Calculated properties

r2SCAN gives BaMg3Ga2 (Immm) a ħω_p (intraband, unscreened) of 3.44 eV, a minimum unscreened plasma energy over polarizations of 2.72 eV, a lowest bulk plasmon energy of 11.00 eV, a solar absorptance of an opaque sample of 41 %, a daylight transmittance of a 10 nm film of 13 % and a width of the hyperbolic region of 0.00 eV. r2SCAN gives LaMnCo2 (R-3m) a ħω_p (intraband, unscreened) of 2.91 eV, a minimum unscreened plasma energy over polarizations of 1.45 eV, a lowest bulk plasmon energy of 9.02 eV, a plasmonic figure of merit −ε′/ε″ at 633 nm of 0.17, a solar absorptance of an opaque sample of 42 % and a daylight transmittance of a 10 nm film of 27 %. r2SCAN gives cubic TiNi$_{10}$B$_3$ (Fm$\bar{3}$m, No. 225) a ħω_p (intraband, unscreened) of 2.70 eV, a lowest bulk plasmon energy of 16.07 eV, a plasmonic figure of merit −ε′/ε″ at 633 nm of 0.24, a solar absorptance of an opaque sample of 39 %, a daylight transmittance of a 10 nm film of 21 % and a ⟨ε$_2$^inter⟩ (800–2500 nm) of 51. r2SCAN predicts that monoclinic YMg$_9$Zn$_3$ (C2/m, No. 12) has a ħω_p (intraband, unscreened) of 4.68 eV, a minimum unscreened plasma energy over polarizations of 4.00 eV, a lowest bulk plasmon energy of 11.41 eV, a plasmonic figure of merit −ε′/ε″ at 633 nm of 0.95, a solar absorptance of an opaque sample of 24 % and a daylight transmittance of a 10 nm film of 17 %. r2SCAN predicts that monoclinic Au$_3$ZnGa (P2$_1$/m, No. 11) has a ħω_p (intraband, unscreened) of 6.69 eV, a minimum unscreened plasma energy over polarizations of 5.68 eV, a lowest bulk plasmon energy of 11.78 eV, a plasmonic figure of merit −ε′/ε″ at 633 nm of 1.1, a solar absorptance of an opaque sample of 22 % and a daylight transmittance of a 10 nm film of 20 %. r2SCAN predicts that tetragonal Ta$_5$NbPt$_2$ (P$\bar{4}$m2, No. 115) has a ħω_p (intraband, unscreened) of 2.89 eV, a minimum unscreened plasma energy over polarizations of 2.83 eV, a lowest bulk plasmon energy of 17.29 eV, a solar absorptance of an opaque sample of 36 %, a daylight transmittance of a 10 nm film of 12 % and a width of the hyperbolic region of 0.00 eV. r2SCAN predicts that Mg2Cu4Zn3 (C2/m) has a ħω_p (intraband, unscreened) of 7.96 eV, a minimum unscreened plasma energy over polarizations of 7.57 eV, a lowest bulk plasmon energy of 12.65 eV, a plasmonic figure of merit −ε′/ε″ at 633 nm of 0.71, a solar absorptance of an opaque sample of 24 % and a daylight transmittance of a 10 nm film of 29 %. r2SCAN predicts that monoclinic Mg$_6$Ga$_2$Al (C2/m, No. 12) has a ħω_p (intraband, unscreened) of 7.32 eV, a minimum unscreened plasma energy over polarizations of 7.04 eV, a lowest bulk plasmon energy of 12.52 eV, a plasmonic figure of merit −ε′/ε″ at 633 nm of 1.6, a solar absorptance of an opaque sample of 15 % and a daylight transmittance of a 10 nm film of 15 %. r²SCAN+rVV10 predicts that orthorhombic La$_3$GeSe$_2$ (Immm, No. 71) has a ħω_p (intraband, unscreened) of 3.44 eV, a minimum unscreened plasma energy over polarizations of 3.29 eV, a lowest bulk plasmon energy of 11.78 eV, a solar absorptance of an opaque sample of 65 %, a daylight transmittance of a 10 nm film of 52 % and a width of the hyperbolic region of 0.00 eV. r2SCAN gives tetragonal Ba$_2$Ru$_2$Ga$_5$ (P4/mmm, No. 123) a ħω_p (intraband, unscreened) of 3.26 eV, a minimum unscreened plasma energy over polarizations of 1.90 eV, a lowest bulk plasmon energy of 11.76 eV, a solar absorptance of an opaque sample of 63 %, a daylight transmittance of a 10 nm film of 40 % and a width of the hyperbolic region of 0.00 eV. r2SCAN predicts that hexagonal Y$_2$ZrZn$_6$ (P6/mmm, No. 191) has a ħω_p (intraband, unscreened) of 4.33 eV, a minimum unscreened plasma energy over polarizations of 3.53 eV, a lowest bulk plasmon energy of 14.01 eV, a plasmonic figure of merit −ε′/ε″ at 633 nm of 0.41, a solar absorptance of an opaque sample of 43 % and a daylight transmittance of a 10 nm film of 39 %. r2SCAN gives orthorhombic zirconium disilicide (Cmcm, No. 63) a ħω_p (intraband, unscreened) of 3.73 eV, a minimum unscreened plasma energy over polarizations of 2.64 eV, a lowest bulk plasmon energy of 18.33 eV, a solar absorptance of an opaque sample of 46 %, a daylight transmittance of a 10 nm film of 18 % and a width of the hyperbolic region of 0.00 eV. r2SCAN predicts that tetragonal NbW$_5$Mo$_4$ (P4/mmm, No. 123) has a ħω_p (intraband, unscreened) of 6.64 eV, a minimum unscreened plasma energy over polarizations of 6.12 eV, a lowest bulk plasmon energy of 12.37 eV, a solar absorptance of an opaque sample of 36 %, a daylight transmittance of a 10 nm film of 17 % and a width of the hyperbolic region of 0.00 eV. r2SCAN gives Mg2Rh (Pnma) a ħω_p (intraband, unscreened) of 4.60 eV, a minimum unscreened plasma energy over polarizations of 4.20 eV, a lowest bulk plasmon energy of 14.15 eV, a plasmonic figure of merit −ε′/ε″ at 633 nm of 0.57, a solar absorptance of an opaque sample of 38 % and a daylight transmittance of a 10 nm film of 35 %. r2SCAN gives rhombohedral Y$_8$CAs$_4$S$_3$ (R$\bar{3}$m, No. 166) a ħω_p (intraband, unscreened) of 3.68 eV, a lowest bulk plasmon energy of 1.12 eV, a transparency window width above the plasmon energy of 0.00 eV, a solar absorptance of an opaque sample of 65 %, a daylight transmittance of a 10 nm film of 52 % and a width of the hyperbolic region of 0.00 eV. r2SCAN predicts that hexagonal HfAgGa (P$\bar{6}$m2, No. 187) has a ħω_p (intraband, unscreened) of 4.45 eV, a minimum unscreened plasma energy over polarizations of 3.72 eV, a lowest bulk plasmon energy of 13.66 eV, an onset of interband transitions of 0.62 eV, a solar absorptance of an opaque sample of 46 % and a daylight transmittance of a 10 nm film of 28 %. r2SCAN predicts that tetragonal Sr$_2$Rh$_5$InB$_2$ (P4/mbm, No. 127) has a ħω_p (intraband, unscreened) of 3.55 eV, a lowest bulk plasmon energy of 12.72 eV, a solar absorptance of an opaque sample of 48 %, a daylight transmittance of a 10 nm film of 34 %, a width of the hyperbolic region of 0.00 eV and a ⟨ε$_2$^inter⟩ (800–2500 nm) of 25. r2SCAN predicts that tetragonal Pu$_2$RuAg (P4/mmm, No. 123) has a ħω_p (intraband, unscreened) of 3.06 eV, a minimum unscreened plasma energy over polarizations of 2.74 eV, a lowest bulk plasmon energy of 11.59 eV, a solar absorptance of an opaque sample of 41 %, a daylight transmittance of a 10 nm film of 19 % and a width of the hyperbolic region of 0.00 eV. r2SCAN predicts that NbW6Mo (P4/mmm) has a ħω_p (intraband, unscreened) of 6.48 eV, a minimum unscreened plasma energy over polarizations of 6.40 eV, a lowest bulk plasmon energy of 15.47 eV, a solar absorptance of an opaque sample of 37 %, a daylight transmittance of a 10 nm film of 18 % and a width of the hyperbolic region of 0.00 eV. r2SCAN gives HfNiGa (P-62m) a ħω_p (intraband, unscreened) of 3.05 eV, a minimum unscreened plasma energy over polarizations of 0.80 eV, a lowest bulk plasmon energy of 17.01 eV, a solar absorptance of an opaque sample of 45 %, a daylight transmittance of a 10 nm film of 16 % and a width of the hyperbolic region of 0.46 eV. r2SCAN gives cubic Ni$_2$Zn$_3$Si (Fd$\bar{3}$m, No. 227) a ħω_p (intraband, unscreened) of 4.94 eV, a lowest bulk plasmon energy of 16.86 eV, a solar absorptance of an opaque sample of 40 %, a daylight transmittance of a 10 nm film of 17 % and a ⟨ε$_2$^inter⟩ (800–2500 nm) of 19. r2SCAN predicts that Sr2AgGa3Al4 (P-4m2) has a ħω_p (intraband, unscreened) of 4.11 eV, a minimum unscreened plasma energy over polarizations of 1.92 eV, a lowest bulk plasmon energy of 12.83 eV, a solar absorptance of an opaque sample of 41 %, a daylight transmittance of a 10 nm film of 16 % and a width of the hyperbolic region of 0.23 eV. r2SCAN gives tetragonal LaMgNiSn$_2$ (P4/nmm, No. 129) a ħω_p (intraband, unscreened) of 3.55 eV, a minimum unscreened plasma energy over polarizations of 1.84 eV, a lowest bulk plasmon energy of 13.11 eV, a solar absorptance of an opaque sample of 47 %, a daylight transmittance of a 10 nm film of 26 % and a width of the hyperbolic region of 0.00 eV. r2SCAN predicts that orthorhombic Sc$_2$Fe$_5$C$_4$ (Fmmm, No. 69) has a ħω_p (intraband, unscreened) of 3.14 eV, a minimum unscreened plasma energy over polarizations of 2.65 eV, a lowest bulk plasmon energy of 11.47 eV, a solar absorptance of an opaque sample of 47 %, a daylight transmittance of a 10 nm film of 23 % and a width of the hyperbolic region of 0.00 eV. r2SCAN gives tetragonal LaTiGe (I4/mmm, No. 139) a ħω_p (intraband, unscreened) of 2.32 eV, a minimum unscreened plasma energy over polarizations of 1.28 eV, a lowest bulk plasmon energy of 14.10 eV, a solar absorptance of an opaque sample of 53 %, a daylight transmittance of a 10 nm film of 30 % and a width of the hyperbolic region of 0.00 eV. r2SCAN predicts that cubic Hf$_6$AuSn (Pm$\bar{3}$, No. 200) has a ħω_p (intraband, unscreened) of 2.39 eV, a lowest bulk plasmon energy of 16.07 eV, a plasmonic figure of merit −ε′/ε″ at 633 nm of 0.55, a solar absorptance of an opaque sample of 35 %, a daylight transmittance of a 10 nm film of 21 % and a ⟨ε$_2$^inter⟩ (800–2500 nm) of 56. r²SCAN+rVV10 gives rhombohedral Ag$_4$Sn$_2$Te$_5$ (R$\bar{3}$m, No. 166) a ħω_p (intraband, unscreened) of 2.50 eV, a minimum unscreened plasma energy over polarizations of 1.58 eV, a lowest bulk plasmon energy of 13.44 eV, a solar absorptance of an opaque sample of 51 %, a daylight transmittance of a 10 nm film of 21 % and a width of the hyperbolic region of 0.00 eV. r2SCAN gives orthorhombic Sc$_2$Mg$_3$Zr$_2$ (Cmmm, No. 65) a ħω_p (intraband, unscreened) of 3.12 eV, a minimum unscreened plasma energy over polarizations of 2.26 eV, a lowest bulk plasmon energy of 13.34 eV, a plasmonic figure of merit −ε′/ε″ at 633 nm of 0.51, a solar absorptance of an opaque sample of 32 % and a daylight transmittance of a 10 nm film of 18 %. r2SCAN gives Ca2Ir2Sn (C2/c) a ħω_p (intraband, unscreened) of 1.91 eV, a minimum unscreened plasma energy over polarizations of 1.26 eV, a lowest bulk plasmon energy of 12.53 eV, a solar absorptance of an opaque sample of 53 %, a daylight transmittance of a 10 nm film of 28 % and a width of the hyperbolic region of 0.00 eV. r2SCAN predicts that orthorhombic Sr$_2$Ag$_3$Zn$_5$ (Ibam, No. 72) has a ħω_p (intraband, unscreened) of 4.44 eV, a minimum unscreened plasma energy over polarizations of 3.97 eV, a lowest bulk plasmon energy of 8.84 eV, a plasmonic figure of merit −ε′/ε″ at 633 nm of 1.5, a solar absorptance of an opaque sample of 22 % and a daylight transmittance of a 10 nm film of 34 %. r2SCAN predicts that orthorhombic YZrPd$_2$ (Amm2, No. 38) has a ħω_p (intraband, unscreened) of 3.79 eV, a minimum unscreened plasma energy over polarizations of 3.61 eV, a lowest bulk plasmon energy of 11.90 eV, a plasmonic figure of merit −ε′/ε″ at 633 nm of 0.06, a solar absorptance of an opaque sample of 43 % and a daylight transmittance of a 10 nm film of 28 %. r2SCAN gives tetragonal NbPd$_9$Ga$_2$ (P4/mmm, No. 123) a ħω_p (intraband, unscreened) of 2.90 eV, a minimum unscreened plasma energy over polarizations of 2.38 eV, a plasmonic figure of merit −ε′/ε″ at 633 nm of 0.03, a solar absorptance of an opaque sample of 38 %, a daylight transmittance of a 10 nm film of 13 % and a width of the hyperbolic region of 0.00 eV.